First-principles data

substitutional Nb on one Si site 2.5 Å below the Si-terminated (112) surface of tetragonal MoSi2 by RPBE on rescaled rev-vdW-DF2 geometries (remark: the same calculation in rev-vdW-DF2 missed its lab check on pure metals) → formation energy of substitutional Nb on the Si site (referenced to the elemental solids) 1.28 eV, segregation energy E_seg with respect to the same type of site at a depth of 4.4 Å (negative if this site is favoured) -0.26 eV
single Ta_Al defect 1.1 Å beneath the Al-terminated Al3Ti(110) surface by rev-vdW-DF2 (remark: this method missed its lab check on pure metals) → formation energy of substitutional Ta on the Al site (referenced to the elemental solids) 0.68 eV, segregation energy E_seg with respect to the same type of site at a depth of 4.0 Å (negative if this site is favoured) 0.05 eV
substitutional Ru at the Ti site 0.2 Å below the Si/Ti-terminated Ti5Si3(0001) surface by r²SCAN+rVV10 on rescaled rev-vdW-DF2 geometries (remark: the same calculation in rev-vdW-DF2 missed its lab check on pure metals; the slab may have a lower magnetic state) → formation energy of substitutional Ru on the Ti site (referenced to the elemental solids) -0.03 eV, segregation energy E_seg with respect to the same type of site at a depth of 5.1 Å (negative if this site is favoured) -0.78 eV
As_Si in TiSi(210) (Si/Ti-terminated, site depth 5.0 Å), axes b < c < a by BEEF-vdW on rescaled rev-vdW-DF2 geometries (remark: the same calculation in rev-vdW-DF2 missed its lab check on pure metals) → substitution energy of As for Si (As referenced to gas-phase AsH3 minus 3/2 H2, Si to solid Si) -0.31 eV
F in place of one Si atom in the top plane of the Ru/Si-terminated CsCl-type RuSi(110) surface, F moves off-site on relaxation by r²SCAN+rVV10 on rescaled rev-vdW-DF2 geometries (remark: the same calculation in rev-vdW-DF2 missed its lab check on pure metals) → F-for-Si substitutional energy with μ(F) = E(HF, gas) − ½E(H2, gas) and μ(Si) = E(solid Si) per atom 1.37 eV, segregation energy E_seg with respect to the same type of site at a depth of 4.2 Å (negative if this site is favoured) -2.40 eV
Pt_Al in IrAl(110) (Al/Ir-terminated, site depth 4.4 Å) by BEEF-vdW on rescaled rev-vdW-DF2 geometries (remark: the same calculation in rev-vdW-DF2 missed its lab check on pure metals) → formation energy of substitutional Pt on the Al site (referenced to the elemental solids) 3.39 eV
F in place of one Ta atom 1.2 Å below the Si-terminated TaSi2(10-12) surface, F relaxes off the site by BEEF-vdW on rescaled rev-vdW-DF2 geometries (remark: the same calculation in rev-vdW-DF2 missed its lab check on pure metals; metastable, as the impurity lies over 1 eV lower away from the site) → F-for-Ta substitutional energy with μ(F) = E(HF, gas) − ½E(H2, gas) and μ(Ta) = E(solid Ta) per atom 2.09 eV, segregation energy E_seg with respect to the same type of site at a depth of 4.2 Å (negative if this site is favoured) -2.45 eV
one Sb atom in Rh(100) (substitutional site, top surface layer) by r²SCAN+rVV10 on rescaled rev-vdW-DF2 geometries (remark: the same calculation in rev-vdW-DF2 missed its lab check on pure metals) → substitution energy of Sb for Rh (Sb referenced to gas-phase SbH3 minus 3/2 H2, Rh to solid Rh) -3.76 eV, segregation energy E_seg with respect to the same type of site at a depth of 3.7 Å (negative if this site is favoured) -1.98 eV
substitutional Ru on one Si site 0.5 Å below the Si-terminated (112) surface of tetragonal WSi2 by RPBE on rescaled rev-vdW-DF2 geometries (remark: the same calculation in rev-vdW-DF2 missed its lab check on pure metals) → formation energy of substitutional Ru on the Si site (referenced to the elemental solids) 0.39 eV, segregation energy E_seg with respect to the same type of site at a depth of 4.4 Å (negative if this site is favoured) -1.89 eV
Zn_Ru in Ru(0001) (site depth 4.2 Å) by rev-vdW-DF2 (remark: this method missed its lab check on pure metals) → formation energy of substitutional Zn on the Ru site (referenced to the elemental solids) 0.48 eV
C_Ni in NiSi(111) (Ni/Si-terminated, site depth 0.5 Å), b < a < c setting, C relaxes off-site by r²SCAN+rVV10 on rescaled rev-vdW-DF2 geometries (remark: the same calculation in rev-vdW-DF2 missed its lab check on pure metals) → energy of substituting carbon from gaseous CH4 less 2 H2 for nickel, with the removed atom going to ferromagnetic solid nickel 3.37 eV, segregation energy E_seg with respect to the same type of site at a depth of 4.0 Å (negative if this site is favoured) -0.83 eV
substitutional C on one Si site 4.4 Å below the Si-terminated C54-TiSi2(111) surface, c > b > a cell setting, C does not stay on the site when relaxed by RPBE on rescaled rev-vdW-DF2 geometries (remark: the same calculation in rev-vdW-DF2 missed its lab check on pure metals; the clean surface is partly reconstructed) → C-on-Si formation energy E_form (chemical potentials: gas-phase CH4 − 2 H2 for C, elemental solid for Si) 4.20 eV